Compound; System; Method; Remark; Result
CH3C(C)CHC(CH2)CH3* + O* -> CH3C(C)CHC(CH)CH3* + OH* on Ru (0001); -; rev-vdW-DF2; not checked against measurements; reaction energy for separately adsorbed reactants and products 0.22 eV
HCOOH* + Cl* -> HCOO* + HCl* on Rh (111); -; RPBE//rev-vdW-DF2; not checked against measurements; reaction energy for separately adsorbed reactants and products 0.87 eV
elementary step *SiH → *H + *Si on Co(0001); -; RPBE//rev-vdW-DF2; not checked against measurements; reaction energy for separately adsorbed reactants and products 0.01 eV
Re(0001) bearing 1.0 terrace F per nm²; etch step *ReO3 + *F → ReO3F(g) (the Re is an adatom, and takes F from the terrace), surface unit cell of 1.05 nm²; rev-vdW-DF2//r2SCAN+rVV10; not checked against measurements; ΔE_rxn including desorption of the products 2.60 eV
bare Mo(110); "reaction HfCp(NMe2)3 → C11H22HfN3* + H* (by C-H scission; HfCp(NMe2)3 = (cyclopentadienyl)tris(dimethylamido)hafnium), 1.12 nm² cell"; r2SCAN+rVV10; not checked against measurements; reaction energy with the products still adsorbed, referenced to the separated reactants -4.06 eV
decomposition of adsorbed IrCl(CO)2 to adsorbed IrCl(CO) and adsorbed CO on the Ir(111) surface; -; optB88-vdW//rev-vdW-DF2; this method puts whole depositions too far uphill; reaction energy for separately adsorbed reactants and products -0.37 eV
elementary step H2O(ads) + Cl(ads) → HCl(ads) + OH(ads) on the Al-terminated (110) surface of Al3Ti; -; r2SCAN+rVV10//rev-vdW-DF2; not checked against measurements; reaction energy for separately adsorbed reactants and products 0.46 eV
the reaction CH3CCCCH3* → CH3CCCCH2* + H* on Co/Si-terminated CoSi2(110); -; r2SCAN+rVV10//rev-vdW-DF2; not checked against measurements; reaction energy for separately adsorbed reactants and products -0.12 eV
dissociation of adsorbed P2 to 2 adsorbed P atoms on the Si termination of PtSi(011) (cell with b < a < c); -; rev-vdW-DF2; not checked against measurements; reaction energy for separately adsorbed reactants and products 0.60 eV
otherwise H-covered Si(110); "reaction GeH4(g) → GeH3* + H* (dissociative adsorption; GeH3 goes to the Si atom and H to the Ge atom) at two bonded surface atoms (bare Si and bare Ge), 1.25 nm² cell"; HSE06-D3(BJ)//r2SCAN+rVV10 with a ωB97M-V cluster correction; "not checked against measurements; one fragment hasn't reached its own site; other bonds change too"; energy of the product relative to the separated reactants -0.82 eV
the reaction AlH(CH3)2Br* → AlH(CH3)Br* + CH3* on Al-terminated γ-TiAl(110); -; rev-vdW-DF2; "this method puts whole depositions too far uphill; a bond is so stretched that an adsorbate may be little more than its pieces"; reaction energy for separately adsorbed reactants and products 0.02 eV
amorphous Al2O3 with 7.2 OH per nm²; "reaction C3H7Cl2Si* + H* → C3H8 + Cl2Si* at a full inhibitor layer of trichloro(propyl)silane (bound by Si(nPr)Cl3 + H* → SiC3H7Cl2* + HCl; 2.7 per nm²), 1.11 nm² cell"; r2SCAN+rVV10; "this method missed its lab check on layers' densities and losses; one patch of a glass that a learned potential made; the slab has a lower form"; "ΔE_rxn to the adsorbed products 2.29 eV; reaction energy after desorption of the gaseous product 2.31 eV; desorption energy of the gaseous by-product 0.02 eV"
reaction TiCpCl* → TiCl* + (Cp)* on N/Ti-terminated TiN(100); -; RPBE//rev-vdW-DF2; this method puts whole depositions too far uphill; reaction energy for separately adsorbed reactants and products 2.06 eV
otherwise H-covered Si(001)-2×1; "reaction SiH3* + H* → SiH2* + H2(g) (elimination from an adsorbed fragment; the group's H leaves with the other site's H) at the two atoms of one dimer (Si-SiH3 and Si-H), 2.36 nm² cell"; r2SCAN+rVV10; not checked against measurements; reaction energy to separated products at the most favourable site found 1.35 eV
reaction CN* → C* + N* on Si-terminated TiSi(210) (axes b < c < a); -; rev-vdW-DF2; "not checked against measurements; the surface itself rearranges"; reaction energy for separately adsorbed reactants and products -0.12 eV
amorphous HfO2 with 6.7×10¹⁴ OH/cm²; "reaction O-H* + HfCp(NMe2)3 → O-Hf(C5H5)(NMe2)2* + HNMe2 (HfCp(NMe2)3 = (cyclopentadienyl)tris(dimethylamido)hafnium) at a full inhibitor layer of methanesulfonic acid (bound by MeSO3H + OH* → CH3SO3* + H2O; 4.2 per nm²), less one molecule per cell,, 1.19 nm² surface unit cell"; rev-vdW-DF2//r2SCAN+rVV10; "not checked against measurements; a spectator ligand has slipped on or left its metal; one patch of a glass that a learned potential made; the reference layer relaxed to a lower form"; reaction energy with the products still adsorbed, referenced to the separated reactants 0.75 eV